Computed values

VASP (PBE-TS) gives SiO$_{2}$ with the LAU topology at 220 K and 6 bar (unary Kr adsorption) a barrier through the crystal of 8.51 RT and a log10 of the Henry constant in mmol/(g bar) of 2.89.